DFT results

non-crystalline Ir65O35, melt-quenched
functional: GGA-PBEsol
remark: its elements have begun to separate, so it may depend on the cell's size; a learned potential made the glass
typical O–O nearest-neighbor distance: 2.56 angstrom
representative nearest-Ir distance for O atoms: 1.95 angstrom
typical Ir–Ir nearest-neighbor distance: 2.56 angstrom

Cl on Si sites of the (011) twin boundary in the C54 polymorph of TiSi2, 0.88 solute atoms per nm², with a the shortest axis and c the longest
functional: LAK + Landauer transport
remark: the same calculation in r2SCAN missed its lab check on pure metals' clean boundaries; may not be converged
ΔRA relative to the clean boundary: 0.178 fΩ m²
specific resistance (resistance × area): 0.988 fΩ m²
⟨R⟩, average electron reflection probability: 37.8 %
areal Landauer conductance: 0.3828 ×10¹⁵ S/m²

antimony-doped SnO2 (space group P42/mnm) with 6.25% of the tin substituted (1.7×10²¹ dopant atoms/cm³), periodic array of neutral dopants, at the undoped r2SCAN lattice, no spin-orbit coupling
functional: TASK on r2SCAN geometries
remark: not checked against measurements
valence-band shift ΔEv relative to the undoped crystal, aligned at the host cores: -0.065 eV
unfolded spectral weight of the valence band maximum: 99 %
proportion of the VBM wavefunction residing on Sb: 0.0 %
CBM shift upon doping, with host-core alignment: -0.319 eV
band-unfolding weight of the CBM state: 96 %
projection of the CBM state onto Sb: 8.8 %

reaction GeCl(NH2)3(g) + e⁻ → GeCl(NH2)2⁻(g) + NH2(g)
functional: ωB97M-V//ωB97X-D3(BJ)
remark: not checked against measurements
0 K thermochemical threshold energy: 1.20 eV

isolated Sn atom on substrate-free 1H-WS2 single layer with a same-side S vacancy pair on nearest-neighbour sites of the upper face
functional: RPBE on r2SCAN+rVV10 geometries
remark: the same calculation in r2SCAN+rVV10 missed its lab check
binding energy at the most stable site, relative to the free atom (positive = bound): 2.20 eV
ΔETS for atom permeation, referenced to the gas-phase atom: 3.38 eV
relative energy of the deepest site (zero: adatom on pristine sheet): -1.73 eV
energy of the penetration transition state referenced to the adatom on the pristine sheet: 3.85 eV

reduced-density amorphous InGaZnO4 (ρ = 5.53 g cm⁻³), Zn atom (neighbours O at 1.94, 1.97, 2.04, 2.18 and 2.26 Å; nearest metal Zn at 2.81 Å; 4.53 Å from the defect) at an O vacancy (charge +1; the missing O was bonded to 1 In, 1 Ga and 1 Zn; nearest metals Ga at 1.9 Å, In at 2.1 Å, Zn at 2.7 Å, Zn at 2.8 Å and Zn at 3.4 Å)
functional: LAK on r2SCAN geometries
remark: not checked against measurements; a learned potential made the glass; it may ionize in a larger cell; the isotropic part lacks core polarization; this form is never the stable one in HSE06
zinc-67 isotropic hyperfine constant: 24.6 MHz
⁶⁷Zn HFC tensor principal value of least magnitude: 23.5 MHz
principal value of A(⁶⁷Zn) with the second-largest magnitude: 24.0 MHz
⁶⁷Zn hyperfine principal value (largest in magnitude): 26.5 MHz

the reaction CH2N* → CH2* + N* on W(110)
functional: harmonic transition-state theory on optB88-vdW//rev-vdW-DF2
remark: the same calculation in rev-vdW-DF2 missed its lab check on barriers
log10(kf/s⁻¹) at 200 °C: 3.9
log10(kf/s⁻¹) at 300 °C: 5.6
log10(kf/s⁻¹) at 400 °C: 6.7
lg(k_rev/s⁻¹) at 300 °C, site-normalised, unit coverages: -1.9

free pair of neutral nitrogen and krypton atoms, lowest electronic state found, relative to the separate atoms
functional: scalar-relativistic MP2
remark: not checked against measurements
interaction energy ΔE_int at 0.4 Å: 1028.0 eV
interaction energy ΔE_int at 0.45 Å: 743.2 eV
interaction energy ΔE_int at 0.6 Å: 324.6 eV
interaction energy ΔE_int at 0.7 Å: 200.2 eV
interaction energy ΔE_int at 0.8 Å: 123.0 eV
interaction energy ΔE_int at 0.9 Å: 74.73 eV

dissociation of an isolated SeBr3 molecule into SeBr2 and Br⁻ upon capture of a free electron
functional: ωB97M-V//ωB97X-D3(BJ)
remark: not checked against measurements
0 K thermochemical threshold energy: -2.69 eV

free pair of neutral beryllium and xenon atoms, lowest electronic state found, relative to the separate atoms
functional: scalar-relativistic CCSD(T)
remark: not checked against measurements
interaction energy ΔE_int at 1.6 Å: 7.881 eV
interaction energy ΔE_int at 1.8 Å: 4.329 eV
interaction energy ΔE_int at 2 Å: 2.565 eV
interaction energy ΔE_int at 2.2 Å: 1.618 eV
interaction energy ΔE_int at 2.4 Å: 1.051 eV
interaction energy ΔE_int at 2.6 Å: 0.680 eV

Σ17 (530)[001] symmetric tilt grain boundary in CsCl-type RhAl
functional: r²SCAN
smallest distance between two Al atoms: 2.67 angstrom
closest Al-Rh approach: 2.44 angstrom
smallest distance between two Rh atoms: 2.67 angstrom

clean TiN(100) slab, C atom (bonded to 2 O and C, and to N of the surface) of intact adsorbed CF3COOH, coverage 0.86 per nm²
functional: RPBE ΔSCF on r2SCAN+rVV10 geometries
remark: its lab check passed, but had no case like this; at best metastable, as a reacted form is lower
C 1s core-level binding energy (CLBE, Fermi-level reference, aligned to one measured peak): 289.14 eV

ZnO:Ga (P6_3mc, N_Ga = 5.9×10²⁰ cm⁻³, substitutional on 1.39% of the Zn sublattice), periodic array of neutral dopants, at the undoped r2SCAN lattice, no spin-orbit coupling
functional: LAK on r2SCAN geometries
remark: not checked against measurements
height of the Fermi level above the conduction band bottom in the undoped crystal with the same free-electron density and a uniform neutralising background: 0.836 eV

HfSiO4 [I41/amd], Si on Hf's site, charge +2, spin 1, about C1 symmetry, nucleus: Si with 4 O at 1.57 to 1.67 Å, 3.29 Å from the atom with the most spin
functional: PBEsol on HSE06 geometries
remark: a lower, rearranged state exists
spin density integrated over the atom's Voronoi cell: -0.012 electrons

gas-phase ion-pair formation e⁻ + Hf(NEtMe) → Hf⁺ + NEtMe⁻ + e⁻
functional: PBE0-D3(BJ)//ωB97X-D3(BJ)
remark: not checked against measurements; an atom's spin-orbit lowering may be too small
0 K thermochemical threshold energy: 9.93 eV

4H-SiC(0001) with 1 ML of OH (one atop each surface Si), reaction Mo(CO)6 → Mo(CO)5* + CO, 0.98 nm² cell, gas at 10 Pa
functional: transition-state theory on r2SCAN+rVV10
remark: not checked against measurements; on the hexagonally stacked one of this polytype's two terraces
Arrhenius activation energy for product desorption into the gas phase at 250 °C: 0.08 eV
lg(A/s⁻¹), desorption of the gaseous product, T = 250 °C: 13.8
log10(k_des/s⁻¹) of the gaseous product at 250 °C: 13.0